{"compound": "amorphous Si3N4 with 4.3 NH2 and 4.3 NH per nm²", "system": "band of the bend of NH bonded to two Si (the 2nd highest in wavenumber of 3 such; 3 modes per cell), 1.2 nm² cell", "method": "rev-vdW-DF2", "remark": "not checked against measurements; one small patch, and a learned potential made the glass", "infrared band strength per cell for out-of-plane polarisation [km/mol]": 24}
{"compound": "hydroxylated α-Al2O3(0001), with 15.3 bridging OH per nm²", "system": "band of the O-H stretch of weakly hydrogen-bonded OH bonded to two Al (one mode per cell) at the reacting site after the step O-H* + O-HfCl3* → (O)2HfCl2* + HCl (earlier: HfCl4 binds at O-H and loses Cl as HCl), 1.4 nm² cell", "method": "r²SCAN+rVV10", "remark": "not checked against measurements; the product may have lower forms", "infrared band strength per cell for out-of-plane polarisation [km/mol]": 96}
{"compound": "Si(100)-(2×1) with coadsorbed NH2 and H (one pair per dimer, all NH2 along one edge of the dimer row)", "system": "band of the antisymmetric N-H stretch of weakly hydrogen-bonded NH2 bonded to Si (one mode per cell) at the reacting site after the step N-H* + MoO2Cl2 → N-MoO2Cl* + HCl, simulation cell of 1.2 nm²", "method": "DFT (PBEsol)", "remark": "not checked against measurements; the product may have lower forms", "infrared band strength per cell for out-of-plane polarisation [km/mol]": 1.4}
{"compound": "a-SiO2 (4.1 OH/nm²)", "system": "band of the rock of CH3 bonded to N (mixed with the antisymmetric deformation of CH3 bonded to N; the highest in wavenumber of 3 such; 2 modes per cell) at the reacting site before the step O-H* + O-Hf(C5H5)(NMe2)2* → (O)2Hf(C5H5)(NMe2)* + HNMe2 (earlier: HfCp(NMe2)3 binds at O-H and loses NMe2 as HNMe2), simulation cell of 1.5 nm²", "method": "r²SCAN+rVV10", "remark": "not checked against measurements; one small patch, and a learned potential made the glass", "infrared band strength per cell for out-of-plane polarisation [km/mol]": 3.9}
{"compound": "hydroxylated monoclinic HfO2(001), with 7.6 bridging OH per nm²", "system": "band of the antisymmetric Hf-O stretch of O bonded to three Hf (mixed with the skeletal bend at Hf bonded to seven O; the 3rd highest in wavenumber of 3 such; one mode per cell) at the reacting site after the step O-H* + HfCl4 → O-HfCl3* + HCl, 1.1 nm² cell", "method": "r²SCAN+rVV10", "remark": "not checked against measurements; the product may have lower forms; less sure, as it couples to atoms that were held", "infrared band strength per cell for out-of-plane polarisation [km/mol]": 1.2}
{"compound": "otherwise hydrogen-covered germanium (110) face", "system": "band of the Ge-Si stretch of SiH2 bonded to C and Ge (one mode per cell) at the reacting site after the step SiH3CH3(g) → SiH2CH3* + H* (at two bonded surface atoms (bare Ge and bare Ge)), simulation cell of 1.4 nm²", "method": "rev-vdW-DF2", "remark": "not checked against measurements; the product may have lower forms", "infrared band strength per cell for out-of-plane polarisation [km/mol]": 0.0}